Computed values

r2SCAN predicts that monoclinic Ta2BeSi (space group P2_1/m) has a magnetic moment per atom of 0.00 μB/atom.
r2SCAN predicts that orthorhombic BaPt3Ga5 (space group Cmcm) has a magnetic moment per atom of 0.00 μB/atom.
r2SCAN predicts that 1212-type TlSr2YCu2O7 has a magnetic moment per atom of 0.00 μB/atom.
r2SCAN gives YV6Sn6 (space group P6/mmm) a magnetic moment per atom of 0.00 μB/atom.